DFT results

formula & system & functional & remark & result \\
\hline
α-cristobalite SiO2(101) with 4.9 Q³ silanols/nm² & C atom (in C7H13N2Zr; bonded to 3 H and N; one of 2 alike) of the adsorbed product of the step O-Zr(C5H5)(NMe2)2* + NH3 → O-Zr(C5H5)(NH2)(NMe2)* + HNMe2 (earlier: ZrCp(NMe2)3 binds at O-H and loses NMe2 as HNMe2), coverage 0.61 per nm² & HSE06 ΔSCF on r2SCAN+rVV10 geometries & not checked against measurements; the product may have lower forms & C 1s core-level shift relative to C bonded to 3 H and N in gas-phase ZrCp(NMe2)3 0.42 eV \\
OH-terminated m-HfO2(-111) (terminal OH: 2.3 nm⁻², bridging OH: 2.3 nm⁻²) & C atom (in C3H8HfN; bonded to 3 H and C) of the adsorbed product of the step O-H* + (O)2Hf(NEtMe)2* → (O)3Hf(NEtMe)* + HNEtMe (earlier: Hf(NEtMe)4 binds at O-H and loses NEtMe as HNEtMe, then the grafted group loses NEtMe as HNEtMe to another O-H), coverage 0.76 per nm² & r2SCAN ΔSCF on r2SCAN+rVV10 geometries & not checked against measurements; the product may have lower forms & C 1s photoelectron peak shift on the binding-energy scale, taking C bonded to 3 H and one C in vapor-phase TEMAH as zero 0.02 eV; initial-state part of the C 1s shift (relative to C bonded to 3 H and C in gaseous Hf(NEtMe)4) 0.88 eV; final-state (screening) part of the C 1s shift (relative to C bonded to 3 H and C in gaseous Hf(NEtMe)4) -0.86 eV \\
Ru(0001), with a quarter layer of O in hcp hollows (2×2) & C atom (in C6H18N3Si; bonded to 3 H and N; one of 6 alike) of reacted SiH(NMe2)3 (split into C6H18N3Si (on O) and H (on Ru)), coverage 0.99 per nm² & PBEsol ΔSCF on r2SCAN+rVV10 geometries & not checked against measurements; other products may be lower; the hole is probably overscreened in this small cell & C 1s core-level shift relative to C bonded to 3 H and N in gas-phase SiH(NMe2)3, with the work function of the adsorbate-free surface added 0.30 eV \\
Mo(110) with half a monolayer of O adsorbed at three-fold hollows in a (2×1) pattern & C atom (in C5MoO5; bonded to O and Mo, and to 3 Mo of the surface) of reacted Mo(CO)6 (split into C5MoO5 (on Mo and O) and CO (on Mo)), coverage 0.89 per nm² & RPBE ΔSCF on r2SCAN+rVV10 geometries & not checked against measurements; other products may be lower & C 1s core-level shift (work function of the adsorbate-free surface added) with respect to C bound to O and Mo in gaseous molybdenum hexacarbonyl -3.40 eV \\